crystal & symmetry & case & theory & net moment [μB per atom] \\
\hline
L11 CoPt(10$\bar{1}$0) surface & - & 6.2 Å film & PBEsol & 1.17 \\
NaTiWO$_4$ & P3m1, no. 156 & - & LDA & 0.09 \\
CrMn$_2$O$_6$ & - & 2D form & HSE06 & 0.89 \\
NaCrS2 & P-3m1 & (11-20) surface, 3.5 Å film & LDA & 0.75 \\
TiMn2B6 & R-3m & - & HSEsol & 0.67 \\
CrSiTe3 & R-3 & sheet, 3 layers & PBE & 0.60 \\
ErTaO4 & I-4m2 & (100) surface, 8.0 Å film & PBEsol & 0.50 \\
iron(III) oxide(0001) surface & R$\bar{3}$c, no. 167 & 8.9 Å film & WC & 1.12 \\
fcc cobalt(1 1 0) surface & - & 8.6 Å film & PBEsol & 1.69 \\
Ta$_3$Mn$_3$Sn$_2$ & P$\bar{6}$m2, no. 187 & - & PBE & 0.61 \\
PtCoO$_2$ delafossite(11$\bar{2}$0) surface & - & 7.0 Å film & r2SCAN & 0.22 \\
MoW$_5$CoIr & Pmm2, no. 25 & - & PBE & 0.16 \\